Computed values

clean Cu(100), As atom (bonded to 3 H, and to Cu of the surface) of intact adsorbed AsH3, adsorbate coverage of 0.99 per nm²; r2SCAN+rVV10; d_As-H 1.51 Å; As–Cu bond length to the surface 2.37 Å; vertical distance above the highest heavy atom of the adsorbate-free surface 2.5 Å